DFT results

Within DFT (r2SCAN), a P-on-O substitution in alpha-quartz silicon(IV) oxide (charge -1) (remark: such values missed their lab check; the frozen core may make Si's shifts 10 to 20% too large) is found to have a Si 2p binding energy shift from the defect-free crystal in the initial-state approximation, for one atom 2.1 Å from the defect centre (lower value of 2 site types at this distance) of -1.76 eV, an initial-state Si 2p core-level shift (CLS, binding-energy scale) from pristine bulk for one atom in the shell 2.1 Å from the defect center, higher in value of the shell's 2 site classes of -1.67 eV, an initial-state shift in Si 2p core-electron binding energy (ΔCEBE) from its perfect-crystal value, for a single atom 3.0 Å from the defect center of -0.71 eV and an initial-state shift in Si 2p core-electron binding energy (ΔCEBE) from its perfect-crystal value, for a single atom 3.4 Å from the defect center of -0.82 eV.
A Ru interstitial defect in 4H-carborundum (P63mc, no. 186) (4H polytype, charge -2) was studied in DFT (r2SCAN) (remark: such values missed their lab check; the frozen core may make Si's shifts 10 to 20% too large), where its mean Si 2p BE shift vs. defect-free bulk in the initial-state approximation (4 atoms 2.3 Å from the defect centre, lower-valued of 2 groups at this distance) equals -0.85 eV, its mean Si 2p BE shift vs. defect-free bulk in the initial-state approximation (2 atoms 2.3 Å from the defect centre, higher-valued of 2 groups at this distance) equals -0.81 eV, its Si 2p core-electron binding energy shift ΔCEBE referenced to defect-free bulk (initial-state model, mean of 3 atoms at a distance of 3.8 Å from the defect centre) equals -1.08 eV and its initial-state shift in Si 2p core-electron binding energy (ΔCEBE) from its perfect-crystal value, for a single atom 3.9 Å from the defect center equals -1.02 eV.
Within DFT (r2SCAN), substitutional Te paired with a F interstitial defect in elemental silicon-I (charge +1) (remark: such values missed their lab check; one k-point can split like atoms by about 0.3 eV; the frozen core may make Si's shifts 10 to 20% too large) is found to have an initial-state shift in Si 2p core-electron binding energy (ΔCEBE) from its perfect-crystal value, for a single atom 0.6 Å from the defect center of 0.92 eV, a Si 2p core-electron binding energy shift ΔCEBE referenced to defect-free bulk (initial-state model, mean of 3 atoms at a distance of 2.5 Å from the defect centre) of 0.11 eV, a Si 2p core-electron binding energy shift ΔCEBE referenced to defect-free bulk (initial-state model, mean of 3 atoms at a distance of 3.9 Å from the defect centre) of 0.15 eV, a Si 2p core-electron binding energy shift ΔCEBE referenced to defect-free bulk (initial-state model, mean of 3 atoms at a distance of 4.0 Å from the defect centre) of 1.00 eV, a Si 2p core-electron binding energy shift ΔCEBE referenced to defect-free bulk (initial-state model, mean of 3 atoms at a distance of 4.5 Å from the defect centre) of 0.08 eV and a Si 2p core-electron binding energy shift ΔCEBE referenced to defect-free bulk (initial-state model, mean of 5 atoms at a distance of 4.6 Å from the defect centre) of 0.38 eV.
Within DFT (r2SCAN), an Au-on-Si substitution in β-trisilicon tetranitride (charge -1) (remark: such values missed their lab check; the ground state's spin is unsure) is found to have an initial-state shift in Si 2p core-electron binding energy (ΔCEBE) from its perfect-crystal value, for a single atom 2.8 Å from the defect center of -0.46 eV, an initial-state shift in N 1s core-electron binding energy (ΔCEBE) from its perfect-crystal value, for a single atom 3.0 Å from the defect center of 0.07 eV, a Si 2p core-electron binding energy shift ΔCEBE referenced to defect-free bulk (initial-state model, mean of 2 atoms at a distance of 3.1 Å from the defect centre) of -0.77 eV, a Si 2p binding energy shift from the defect-free crystal in the initial-state approximation, for one atom 3.2 Å from the defect centre (lower value of 2 site types at this distance) of -1.06 eV, an initial-state Si 2p core-level shift (CLS, binding-energy scale) from pristine bulk for one atom in the shell 3.2 Å from the defect center, higher in value of the shell's 2 site classes of -0.82 eV and an initial-state shift in Si 2p core-electron binding energy (ΔCEBE) from its perfect-crystal value, for a single atom 3.3 Å from the defect center of -1.04 eV.
Within DFT (r2SCAN), a B interstitial defect in zinc blende SiGe (an ordered alloy, charge -1) (remark: such values missed their lab check; one k-point can split like atoms by about 0.3 eV; the frozen core may make Si's shifts 10 to 20% too large) is found to have an initial-state shift in Si 2p core-electron binding energy (ΔCEBE) from its perfect-crystal value, for a single atom 2.1 Å from the defect center of -0.38 eV, a Si 2p core-electron binding energy shift ΔCEBE referenced to defect-free bulk (initial-state model, mean of 2 atoms at a distance of 2.6 Å from the defect centre) of -0.32 eV, an initial-state shift in Si 2p core-electron binding energy (ΔCEBE) from its perfect-crystal value, for a single atom 2.9 Å from the defect center of -0.70 eV and a Si 2p core-electron binding energy shift ΔCEBE referenced to defect-free bulk (initial-state model, mean of 2 atoms at a distance of 3.9 Å from the defect centre) of -0.09 eV.
B on Si's site next to interstitial H in Si2N2O (Cmc21) (charge 0) was studied in DFT (r2SCAN) (remark: such values missed their lab check), where its initial-state shift in Si 2p core-electron binding energy (ΔCEBE) from its perfect-crystal value, for a single atom 2.9 Å from the defect center equals -0.13 eV, its initial-state shift in Si 2p core-electron binding energy (ΔCEBE) from its perfect-crystal value, for a single atom 3.1 Å from the defect center equals -0.04 eV, its N 1s core-electron binding energy shift ΔCEBE referenced to defect-free bulk (initial-state model, mean of 2 atoms at a distance of 3.1 Å from the defect centre) equals -0.11 eV, its initial-state shift in Si 2p core-electron binding energy (ΔCEBE) from its perfect-crystal value, for a single atom 3.2 Å from the defect center equals -0.11 eV, its initial-state shift in Si 2p core-electron binding energy (ΔCEBE) from its perfect-crystal value, for a single atom 3.4 Å from the defect center equals -0.04 eV and its initial-state shift in N 1s core-electron binding energy (ΔCEBE) from its perfect-crystal value, for a single atom 3.5 Å from the defect center equals 0.12 eV.
A Sb-on-Hf substitution in zircon-type hafnium(IV) silicate (charge -1) was studied in DFT (r2SCAN) (remark: such values missed their lab check; the frozen core may make Si's shifts 10 to 20% too large), where its Si 2p core-electron binding energy shift ΔCEBE referenced to defect-free bulk (initial-state model, mean of 2 atoms at a distance of 3.0 Å from the defect centre) equals -0.47 eV and its initial-state shift in Si 2p core-electron binding energy (ΔCEBE) from its perfect-crystal value, for a single atom 3.7 Å from the defect center equals -0.39 eV.